Within DD-RSH-CAM, selenium on the nitrogen site (Se_N) in ordered Ga0.125Al0.875N (#8) (an ordered alloy, on the 4b site with 3 Al + 1 Ga neighbours at a mean 1.90 Å) (remark: a lower state may be missing; this method missed its lab check on levels) is found to have a zero-phonon line for hole capture in charge state 0 of 5.52 eV, a relaxation energy for hole capture in charge state 0 of 1.24 eV, a mean phonon energy E_ph for capture of a hole by the 0 charge state of 73 meV, a lower limit on the Huang–Rhys factor for hole capture by a center of charge 0 of 17.1, a classical barrier height E_b for nonradiative h⁺ capture at q = 0 of 3.68 eV and a luminescence peak if a centre of charge 0 captures a hole radiatively of 4.27 eV. Within HSE06, Pd on In's site in InAl3P4 (P-43m) (an ordered alloy) is found to have a zero-phonon transition energy for electron capture by the q = 0 defect of 1.33 eV, a Franck–Condon shift for electron capture at charge 0 of 0.21 eV, a mean energy of the phonons coupled to electron capture by a center of charge 0 of 36 meV, a lower bound on the HR factor for electron capture at charge 0 of 5.7, a classical electron capture barrier ΔE_b (initial charge 0) of 1.53 eV and a peak photon energy emitted if electron capture by the 0 charge state is radiative of 1.12 eV. Within DD-RSH-CAM, arsenic on the gallium site (As_Ga) in ordered Ga0.5Al0.5Sb (#115) (an ordered alloy) is found to have a zero-phonon transition energy for electron capture by the q = +1 defect of 0.64 eV, a Franck–Condon shift for electron capture at charge +1 of 0.08 eV, a peak photon energy emitted if electron capture by the +1 charge state is radiative of 0.56 eV and a 300 K emission peak width (FWHM) for capture of a CBM electron by the +1 charge state of 0.15 eV.